First-principles data

| Compound | Space group | System | Method | Remark | Result |
|---|---|---|---|---|---|
| electron-impact cracking of RuH$_{2}$(CO)$_{3}$ gas to RuH(CO)$_{3}$⁺ + H + 2e⁻ | - | - | r²SCAN-D4//ωB97X-D3(BJ) | not checked against measurements | thermochemical threshold E$_{th}$(0 K) 10.34 eV |
| OH-terminated amorphous HfO$_{2}$ (6.7 OH nm⁻²) | - | reaction O-H* + HfCl4 → O-HfCl3* + HCl at a full inhibitor layer of bis(dimethylamino)dimethylsilane (bound by SiMe2(NMe2)2 + H* → SiC4H12N* + C2H7N; 1.7 per nm²), supercell area 1.19 nm², p$_{gas}$ = 10 Pa | transition-state theory on r²SCAN+rVV10 | not checked against measurements; one patch of a glass that a learned potential made; other bonds change too; with estimated vibrations | log10 of the rate constant of the reverse reaction in s⁻¹ at 250 °C -3.1; Arrhenius activation energy for desorption of the gaseous product at 250 °C 0.30 eV; log10(A$_{des}$ / s⁻¹) for the gaseous product at 250 °C 14.2; log10 of the first-order rate constant for desorption of the gaseous product in s⁻¹ at 250 °C 11.3 |
| gaseous Al(Me-amd)⁻ | - | doublet, anion of: (N,N'-dimethylacetamidinato)aluminium | ωB97X-D3(BJ) | the ion is at best metastable | Al–N interatomic distance (central atom to ligand) 1.918 Å; angle N-Al-N 70 degrees |
| perovskite BaTiO3 | - | (111) film clamped to the lattice of SrRuO3, space group R3m, pseudocubic axes a ≤ b ≤ c | PBEsol | not checked against measurements; the cell is polar, so this may be a frozen ferroelectric's response | point-charge polarization with formal ionic charges 18.2 μC/cm2 |
| amorphous In-Zn oxide (In:Zn = 5:1) | - | In atom (bonded to 6 O; to 5 O without the defect; 3.64 Å from the defect) at an O vacancy (charge +2; the missing O was bonded to 3 In and 1 Zn; nearest metals Zn at 2.5 Å, In at 2.6 Å, In at 2.7 Å, In at 2.7 Å and In at 3.0 Å) | r²SCAN | such values missed their lab check, which had only other elements; a learned potential made the glass | ¹¹⁵In C_Q 144 MHz; EFG tensor asymmetry 0.70 |
| OH-terminated α-cristobalite SiO$_{2}$(101) with 4.9 single Si-OH groups per nm² | - | band of the antisymmetric Si-C stretch of CH3 bonded to Si (mixed with the rock of CH3 bonded to Si; skeletal bend at Si bonded to two C, N and O; one mode per cell) at the reacting site after the step O-H* + SiMe2(NMe2)2 → O-SiMe2(NMe2)* + HNMe2, lateral cell size 1.6 nm² | r²SCAN+rVV10 | such values missed their lab check in r2SCAN+rVV10; the product may have lower forms | harmonic vibrational frequency 807 cm^-1; harmonic frequency with H replaced by D 724 cm^-1 |
| amorphous WO$_{3}$ with 4.1 OH/nm² (model of the native oxide on W) | - | reaction O-H* + Ru(acac)3 → O-Ru(acac)2* + Hacac (Ru(acac)3 = tris(acetylacetonato)ruthenium), lateral cell area: 1.46 nm² | HSE06-D3(BJ)//r²SCAN+rVV10 | r2SCAN+rVV10 missed its lab check on barriers; a higher saddle may lie on the way; an unconfirmed saddle; one patch of a glass that a learned potential made | reaction barrier from the adsorbed state 0.49 eV; transition-state energy referenced to the reactants at infinite separation -0.97 eV |
| complexation reaction [RuO$_{2}$F(OH)(H$_{2}$O)] + HF → [RuO$_{2}$F$_{2}$(H$_{2}$O)$_{2}$] in water | - | - | PBE0-D3(BJ)/SMD//B3LYP-D4 with 12 explicit outer waters | not checked against measurements, and ωB97M-V/SMD's mean absolute error on binding constants is 1.8 log units | base-10 logarithm of the equilibrium constant at 25 °C -4.0 |
| the reaction 4 [Al(N(CH3)2)3]2(g) + Ta(CH3)3Cl2(g) → Al3Ta(s) + 3 Al(N(CH3)2)2(CH3)(g) + 2 Al(N(CH3)2)2Cl(g) + 7 HN(CH3)2(g) + 7 CH3NCH2(g) | - | - | rev-vdW-DF2 | this method missed its lab check, putting depositions too far uphill | ΔE$_{elec}$ of reaction 16.74 eV; reaction free energy at 200 °C with each gas at 1 bar 3.88 eV; reaction free energy at 300 °C with each gas at 1 bar 1.39 eV; reaction free energy at 400 °C with each gas at 1 bar -1.07 eV |
| carbon at the [1$\bar{1}$0] tilt Σ11 (113) symmetric coincidence-site-lattice grain boundary in FCC Cu | - | 1 solute atom per 0.85 nm² | RPBE | the same calculation in r2SCAN missed its lab check | solute binding energy at the most stable site relative to an interstitial site in bulk Cu, negative if bound -0.54 eV |
| CuCl(110) | - | reaction Cu* + Cl* + 2 CNCH3(g) → Cu vacancy + CuCl(CNCH3)2(g) at a top Cu atom (originally bonded to 3 Cl), 1.60 nm² cell | RPBE//r²SCAN+rVV10 | not checked against measurements; the whole slab distorted, so it may not be the real surface | total reaction energy per atom removed -1.03 eV |
| an adatom of Au on free-standing monolayer 1T-HfSe2 | - | - | rev-vdW-DF2 | - | lowest-energy charge state for a mid-gap Fermi level 1 e |
| isolated slab with 6 metal-atom layers built from bulk P21/c ZrO$_{2}$ in the (001) orientation | - | HCl uptake: 2 per 27 Å² per face | r²SCAN+rVV10 | not checked against measurements | CN_eff (cation layer 1 from the surface, two-face average) 6.6; CN_eff (cation layer 2 from the surface, two-face average) 6.6; CN_eff (cation layer 3 from the surface, two-face average) 6.6 |
| Ni$_{2}$Al$_{3}$ | P$\bar{3}$m1 | V$_{\mathrm{Ni}}$ | PBEsol + transition-state theory with r²SCAN vibrations | the same calculation in r2SCAN missed its lab check on diffusion in compounds | log10 of the defect diffusivity in the basal plane in cm²/s at 300 °C -22.8 |
| wurtzite AlN | P63mc | W on Al's site, charge +3 | r²SCAN | - | W–N distance to the 3 nearest N neighbors 1.88 Å; spring constant along the W–N axis for each of the 3 nearest N atoms 25.1 eV/Å²; interatomic distance r(W–N) to the 4th closest N atom 1.88 Å; spring constant along the line from tungsten to the 4th closest nitrogen atom 23.5 eV/Å² |
| H-capped 4H-SiC(000$\bar{1}$) | - | neutral As atom on Si's site, periodic cell with a 0.98 nm² cross section | r²SCAN+rVV10 | this method missed its lab check; a state is metallic, and so sensitive to the k-mesh; a structure isn't fully relaxed | segregation energy from the sixth atomic layer to the second atomic layer (negative if favourable) 0.25 eV |